{"formula": "Au3InSb2", "sg": "I4/mmm", "xc": "r2SCAN", "400–700 nm absorption cross section per volume of a sphere in water in the small-particle limit [μm²/μm³]": 7.7, "700–1350 nm absorption cross section per volume of a sphere in water in the small-particle limit [μm²/μm³]": 2.1}
{"formula": "LaNi4Zn", "sg": "P-6m2", "xc": "r2SCAN", "remark": "metallic, and in good metals electrons carry most of the heat", "Pugh's ductility index (B/G)": 2.49, "P-wave velocity VP [km/s]": 4.99, "transverse speed of sound [km/s]": 2.55, "Debye velocity [km/s]": 2.86, "θD [K]": 349, "κ_min [W/(m·K)]": 0.94}
{"formula": "CaPtSn2", "sg": "Cmcm", "xc": "r2SCAN", "ρλ along the worst axis [×10⁻¹⁶ Ω m²]": 22.2}
{"formula": "CsAmS2", "sg": "R-3m", "xc": "r²SCAN+rVV10", "unscreened free-electron (Drude) plasma energy [eV]": 1.29, "unscreened plasma energy (minimum over polarisation directions) [eV]": 0.28, "energy of the lowest plasmon mode [eV]": 18.70, "solar-weighted absorptance of an optically thick sample [%]": 82, "visible light transmittance of a 10 nm film [%]": 73, "spectral width of the hyperbolic regime [eV]": 0.13}